Simulation summary

According to DFT (PBE), AlB3N3P (Cm) (remark: doubtful: it includes the strain energy of another functional's geometry) has a formation energy of -0.59 eV atom⁻¹.
According to WC, InGaAlP3 (P3m1) (remark: doubtful: it includes the strain energy of another functional's geometry) has a formation energy of -0.38 eV atom⁻¹.
At the PET-OMat-S (machine-learned potential) level, Sn2GeCSi8 (Cm, No. 8) shows a formation energy of 0.32 eV atom⁻¹.
At the SevenNet-l3i5+D3(BJ) (machine-learned potential) level, an ultrathin sheet of Cd2I3Cl (R-3m, No. 166) (1-layer-thick film) shows a formation energy of -0.87 eV atom⁻¹.
At the DFT (PBEsol) level, Li4TaNb3O12 (R3, No. 146) shows a formation energy of -2.68 eV atom⁻¹.
According to PET-OMat-S (machine-learned potential), Pb2SnSeTe2 (P-3m1) has a formation energy of -0.42 eV atom⁻¹.
At the DFT (PBEsol) level, Zn2PI (P3m1, No. 156) shows a formation energy of -0.32 eV atom⁻¹.
According to DFT-LDA, beta-tridymite SiO2 has a formation energy of -2.95 eV atom⁻¹. Measurements on SiO2 (α-quartz) find a formation enthalpy of -910.7 kJ/mol, or -3.146 eV/atom (298 K, assessed for consistency with phase equilibria).
At the PBE+D4 level, a sheet of Si2AsP (Cm) (1 layer) (remark: doubtful: it includes the strain energy of another functional's geometry) shows a formation energy of -0.02 eV atom⁻¹.
At the vdW-DF-cx level, TiNiSi2 (Pmn21) (remark: doubtful: it includes the strain energy of another functional's geometry) shows a formation energy of -0.58 eV atom⁻¹.
According to PBE+D3(BJ), HfNb3S8 (P-3m1, No. 164) has a formation energy of -1.27 eV atom⁻¹.
At the PET-OMat-S (machine-learned potential) level, HfZrTiN3 (Imm2, No. 44) shows a formation energy of -1.78 eV atom⁻¹.
At the SevenNet-l3i5 (machine-learned potential) level, IrPdGe (P4/nmm, No. 129) shows a formation energy of -0.27 eV atom⁻¹.
According to r2SCAN meta-GGA, Sn2Ge3Si7 (Cm, No. 8) (remark: doubtful: it includes the strain energy of another functional's geometry) has a formation energy of 0.10 eV atom⁻¹.
According to SCAN, AlGa3N2P2 (Pm, No. 6) (remark: doubtful: it includes the strain energy of another functional's geometry) has a formation energy of -0.49 eV atom⁻¹.
According to DFT (PBE), a sheet of HfVS4 (P2/m) (1 layer) (remark: doubtful: it includes the strain energy of another functional's geometry) has a formation energy of -1.21 eV atom⁻¹.
At the rev-vdW-DF2 level, AlB5N6 (Cm, No. 8) shows a formation energy of -1.18 eV atom⁻¹.
At the DFT (PBEsol) level, CsSrBrCl2 (P4mm) shows a formation energy of -2.28 eV atom⁻¹.
According to optB88-vdW, Ag2Cd (Immm) has a formation energy of -0.06 eV atom⁻¹.
At the PBE+D3(BJ) level, NbWMo2O8 (P1, No. 1) shows a formation energy of -2.01 eV atom⁻¹.
According to rev-vdW-DF2, an ultrathin sheet of WS2 (P6_3/mmc, No. 194) (1-layer-thick film) (remark: doubtful: it includes the strain energy of another functional's geometry) has a formation energy of -0.92 eV atom⁻¹.
At the DFT (PBE) level, Al2B4P3N3 (C2, No. 5) (remark: doubtful: it includes the strain energy of another functional's geometry) shows a formation energy of -0.23 eV atom⁻¹.
At the PW91 level, Na5Cl3I2 (C2/m, No. 12) shows a formation energy of -1.75 eV atom⁻¹.
At the DFT (PBEsol) level, Fe6CoNiB8 (Pm, No. 6) shows a formation energy of -0.44 eV atom⁻¹.